crystal, symmetry, case, theory, remark, result
baddeleyite-type hafnium oxide, -, "H–F complex (H_i–F_O), charge -1, spin 1/2, on the O site with 3 Hf at a mean 2.08 Å, about C1 symmetry, nucleus: O with 4 Hf at 2.12 to 2.28 Å, 2.12 Å from the atom with the most spin", DD-PBE0 on HSE06 geometries, this charge is never the stable one, isotropic part of the ¹⁷O hyperfine tensor -4.90 MHz; b(¹⁷O) in A∥ = a + 2b -5.76 MHz; ¹⁷O quadrupolar coupling constant CQ 0.49 MHz; integrated spin magnetization in the atom's Voronoi volume 0.082 electrons
α-quartz silica, -, "Ge–Ge complex (GeSi–GeSi), charge -1, spin 1/2, about C1 symmetry, nucleus: O with 2 Ge at 1.72 to 1.92 Å, 1.92 Å from the atom with the most spin", PBEsol on HSE06 geometries, this charge is never the stable one, isotropic part of the ¹⁷O hyperfine tensor -125 MHz; b(¹⁷O) in A∥ = a + 2b -40.1 MHz; integrated spin magnetization in the atom's Voronoi volume 0.248 electrons
α-alumina, "R-3c, rhombohedral", "Al interstitial (Al_i), charge 0, spin 1/2, about C3 symmetry, nucleus: O with 3 Al at 1.75 to 1.80 Å, 2.94 Å from the atom with the most spin, mean of 3 alike", DFT-HSE06, the state is in doubt, isotropic part of the ¹⁷O hyperfine tensor -42.0 MHz; b(¹⁷O) in A∥ = a + 2b -7.09 MHz; integrated spin magnetization in the atom's Voronoi volume 0.050 electrons; PAW-sphere s spin population of the atom 0.005 electrons; Np↑ − Np↓ in the atom's PAW sphere 0.031 electrons